hafnium germanate (Cmmm, no. 65) ((100) plane strained biaxially by -2.4%) was studied in DFT (r2SCAN), where its onset energy of strong light absorption (abs. coeff. 10/μm) equals 5.703 eV, its 589 nm reflectivity equals 12.36 %, its refractive index at 589 nm equals 2.084, its imaginary part of the refractive index at 589 nm equals 0.000, its refractive index at 193 nm equals 2.657 and its imaginary part of the refractive index at 193 nm equals 0.559.
Within GW (G0W0 from r2SCAN), SNF (P-421c) is found to have an onset energy of strong light absorption (abs. coeff. 10/μm) of 6.610 eV, a 589 nm reflectivity of 7.775 %, a refractive index at 589 nm of 1.773, an imaginary part of the refractive index at 589 nm of 0.000, a refractive index at 193 nm of 2.326 and an imaginary part of the refractive index at 193 nm of 0.066.
Ba2CdPBi (Cmc2_1, no. 36) was studied in DFT (PBEsol), where its onset energy of strong light absorption (abs. coeff. 10/μm) equals 1.460 eV, its 589 nm reflectivity equals 45.08 %, its refractive index at 589 nm equals 4.301, its refractive index at 193 nm equals 1.015 and its imaginary part of the refractive index at 193 nm equals 1.787.
Au4TeSeS6 (P1, no. 1) was studied in DFT (PBEsol), where its onset energy of strong light absorption (abs. coeff. 10/μm) equals 1.155 eV, its 589 nm reflectivity equals 41.65 %, its refractive index at 589 nm equals 3.619, its imaginary part of the refractive index at 589 nm equals 1.863, its refractive index at 193 nm equals 1.747 and its imaginary part of the refractive index at 193 nm equals 1.785.